Simulation summary

Within r2SCAN+U, the (100) surface of Zn2Fe3VO8 in C2/m (ending in Zn over Fe2O4, from the bulk band edges) is found to have a conduction band minimum below the vacuum level of 3.36 eV.
An aluminum interstitial in zincblende aluminum nitride (at the chemical potential limit most favorable to the defect) was studied in r2SCAN with HSE06 band edges (remark: further charges may be stable), where its defect formation enthalpy with the Fermi energy at midgap equals 3.64 eV.
Sr vacancy in SrThBr6 in Pmma was studied in r2SCAN+rVV10 with HSE06 band edges, where its number of unpaired electrons (q = 0) equals 0.00, its number of unpaired electrons (q = -1) equals 1 and its number of unpaired electrons (q = -2) equals 0.00.
Within HSE06 hybrid DFT, a zinc-site vacancy in zinc gallium selenide (ZnGa2Se4) in P-42m, #111 is found to have an E(-/2-) - E_VBM of 1.28 eV and an E_CBM - E(-/2-) of 0.89 eV.
Within PBE0, a calcium substitutional on zirconium next to an oxygen-site vacancy in m-zirconia is found to have an E(0/-) - E_VBM of 4.62 eV and an E(-/2-) - E_VBM of 5.23 eV.
Within r2SCAN meta-GGA, an excess electron self-trapped as a small polaron in Ba2SrTeO6 in R-3, #148 is found to have a stabilisation energy of the self-trapped state of 0.79 eV, an Ec − Et of 2.34 eV and an energy cost of the lattice distortion of 1.55 eV.
A silicon substitutional on lanthanum next to a lanthanum-site vacancy in hexagonal lanthanum oxide was studied in PBE0 (remark: the host may rearrange around Si_La–v_La(-4); Si_La–v_La(-4) may not be converged; Si_La–v_La can rearrange into a lower defect), where its E_bind (positive means attraction) for Si_La[-] + V_La[3-] -> (Si_La–V_La)[4-] equals 0.28 eV.
Within r2SCAN+rVV10 with HSE06 band edges, a fluorine substitutional on tellurium in defect chalcopyrite CdAl2Te4 (at the chemical potential limit most favorable to the defect) is found to have a defect formation enthalpy with the Fermi energy at midgap of 1.95 eV.
An oxygen interstitial in CaMg3(CO3)4 in R32, #155 was studied in HSE06 hybrid DFT (remark: further charges may be stable), where its E(0/-) - E_VBM equals 2.60 eV, its E_CBM - E(0/-) equals 4.43 eV, its E(-/2-) - E_VBM equals 3.18 eV and its E_CBM - E(-/2-) equals 3.85 eV.
Within HSE06 hybrid DFT, interstitial O in NaTa3O8 in Ibam is found to have an E(3+/2+) - E_VBM of 0.25 eV, an E_CBM - E(3+/2+) of 3.98 eV, an E(2+/0) - E_VBM of 1.03 eV, an E_CBM - E(2+/0) of 3.20 eV, an E(0/2-) - E_VBM of 3.01 eV and an E_CBM - E(0/2-) of 1.22 eV.
N on S's site in Bi3In5S12 in C2/m (site 4i at 0.19 0 0.35) was studied in r2SCAN with HSE06 band edges, where its E(3+/-) - E_VBM equals 0.86 eV and its E_CBM - E(3+/-) equals 1.23 eV.
Within HSE06 hybrid DFT, a silver substitutional on hafnium in hafnium oxide (HfO2) in Pca21, #29 is found to have a zero-phonon line (ZPL) for electron capture at q = -2 of 3.23 eV, a Franck–Condon relaxation energy on electron trapping by the -2 charge state of 1.08 eV, a mean phonon energy of the q → q − 1 electron-capture transition with q = -2 of 66 meV, a lower bound on the Huang–Rhys factor S for electron capture in charge state -2 of 16.2, a classical energy barrier to non-radiative electron capture by the defect in charge state -2 of 1.08 eV and a PL band maximum ħω_max for radiative capture of a CBM electron in charge state -2 of 2.15 eV.
Within r2SCAN meta-GGA, the (Hf_Ti + Ti_Hf) defect complex in HfTi3O8 in P-1, #2 (charge: 0) is found to have a formation energy of a close antisite pair of -0.15 eV.
A fluorine substitutional on oxygen in scandium oxychloride (ScOCl) in Pmmn, #59 (at the chemical potential limit most favorable to the defect) was studied in r2SCAN+rVV10 with HSE06 band edges (remark: further charges may be stable), where its defect formation enthalpy with the Fermi energy at midgap equals -1.07 eV.
Within HSE06 hybrid DFT, a carbon substitutional on aluminum next to a magnesium substitutional on aluminum in alpha-alumina is found to have an E_bind (positive means attraction) for p-type limit, EF = Ev of 0.62 eV, an E_bind (positive means attraction) for EF = Ev + Eg/2 of 0.82 eV and an E_bind (positive means attraction) for neutral pair from neutral constituents of 4.88 eV.
A nitrogen substitutional on carbon in Sc4C3 in I-43d, #220 (at the chemical potential limit most favorable to the defect) was studied in r2SCAN with HSE06 band edges (remark: further charges may be stable), where its defect formation enthalpy with the Fermi energy at midgap equals 0.81 eV.